Calculated properties

SnTeS4, neutral vacant tin site in a sheet, relative to the pure elements, supercell of 36 atoms by r²SCAN+SOC -> E_form 4.5 eV
Ba2PbBr3I3 (space group P-62m) by r2SCAN -> c33 38.73 GPa, c44 17.63 GPa, max. Γ phonon freq. (computed cell) 126.2 cm⁻¹, Poisson's ratio (Voigt–Reuss–Hill average) 0.301, polycrystalline longitudinal sound velocity 2.939 km s⁻¹, polycrystalline shear wave velocity 1.569 km s⁻¹
AgAl (space group R-3m), gallium dopant on an aluminum site (next to 3 Ag and 9 Al), substitution level 1/16 by r²SCAN+SOC (remark: doubtful: it includes the strain energy of another functional's geometry) -> substitution energy 0.1 eV
CuSiO3 (space group Pmma) by r²SCAN+D3(BJ)-ATM (remark: not the ground state) -> maximum spin magnetic moment on a single atom 0.719 μ_B
CdSnSb2 (110) (space group I-42d), 13.8-Å-thick slab by PBEsol -> ionization energy 4.6 eV
MgSc3Fe8 (space group R3m), neutral vacant scandium site (next to 12 Fe and 4 Sc), 36-site supercell by r²SCAN+rVV10 -> N(E) within ~0.4 eV of E_F 0.832 states/eV per atom, spin polarisation near the Fermi level -58.01 %, M_tot per cell 50.7 μ_B, maximum spin magnetic moment on a single atom 2.700 μ_B
In6GaNAs6 (space group Cm), neutral indium-on-arsenic antisite defect (site 3 of 6), relative to the pure elements, supercell of 42 atoms by MACE-MPA-0 (machine-learned potential) -> E_form 1.6 eV
Ta2W5 (space group R-3m) by HSE06 -> N(E) within ~0.4 eV of E_F 0.334 states/eV per atom
NiPt3Ag2Cu2Al8 (space group Fmm2) by EAM (force field) -> mean atomic volume 15 A^3/atom
In2TeS4 (space group I4/m), neutral vacant tellurium site, relative to the pure elements, supercell of 28 atoms by MACE-MPA-0 (machine-learned potential) -> E_form 0.1 eV
Au5SiSb (space group P4/mmm), neutral silicon self-interstitial, 28-site supercell by LDA -> N(E) within ~0.4 eV of E_F 0.289 states/eV per atom
CaV2O5 (space group Pmmn) by rVV10 (remark: not the ground state) -> maximum spin magnetic moment on a single atom 0.946 μ_B